[r²SCAN] La2PdSi3 (Pmm2), +3% biaxial strain in the (001) plane: lowest zone-center optical phonon frequency (negative if imaginary) = 80.99 cm-1
[LDA] ScGeSbTe4 (R3m, rhombohedral): lowest zone-center optical phonon frequency (negative if imaginary) = 39.39 cm-1
[optPBE-vdW] CuAg (P-3m1, trigonal): lowest zone-center optical phonon frequency (negative if imaginary) = 48.33 cm-1
[HSE06+D3(BJ)] Na2PtI6 (R-3, rhombohedral), uniaxial strain ∥ [11-20]: +1.5%: lowest zone-center optical phonon frequency (negative if imaginary) = 38.41 cm-1
[MACE-MPA-0 (machine-learned potential)] Zr2Tl (I4/mmm, tetragonal): lowest zone-center optical phonon frequency (negative if imaginary) = 100.2 cm-1
[PET-OMat-S (machine-learned potential)] HgZnCdSe3 (Cc, monoclinic), uniaxial strain ∥ [010]: +2%: lowest zone-center optical phonon frequency (negative if imaginary) = 28.26 cm-1
[PET-MAD-S 1.6 (machine-learned potential)] W2IrPt (P4/mmm, tetragonal): lowest zone-center optical phonon frequency (negative if imaginary) = 89.44 cm-1
[r²SCAN] Pt2Au3 (R-3m, rhombohedral), (0001) plane strained biaxially by +1%: lowest zone-center optical phonon frequency (negative if imaginary) = 32.90 cm-1
[r²SCAN] MgCd3Zn2Se6 (P3m1, trigonal), (11-20) plane strained biaxially by +2.4%: lowest zone-center optical phonon frequency (negative if imaginary) = 23.52 cm-1
[SevenNet-l3i5 (machine-learned potential)] Sr2TiRuO6 (I4/m), at 20 GPa: lowest zone-center optical phonon frequency (negative if imaginary) = 82.08 cm-1
[rigid-ion Morse (force field)] ZrTiGe2O8 (Immm): lowest zone-center optical phonon frequency (negative if imaginary) = 165.1 cm-1
[HSE] Sr4ZnAu (P4/mmm, tetragonal): lowest zone-center optical phonon frequency (negative if imaginary) = 16.84 cm-1
[r²SCAN] CdInAsS (R3m, rhombohedral), at the lattice parameters of CdInPS: lowest zone-center optical phonon frequency (negative if imaginary) = 37.31 cm-1
[HSE] BaSr5SSe3Te2 (Cm, monoclinic), -2.4% [100] uniaxial strain, lateral dimensions fixed: lowest zone-center optical phonon frequency (negative if imaginary) = 49.08 cm-1
[r²SCAN+rVV10] alpha-PbO (P4/nmm, tetragonal), +1.6% [100] uniaxial strain, lateral dimensions fixed: lowest zone-center optical phonon frequency (negative if imaginary) = 84.65 cm-1
[HSE] Ca2AlSbO6 (C2/m, monoclinic): lowest zone-center optical phonon frequency (negative if imaginary) = 70.62 cm-1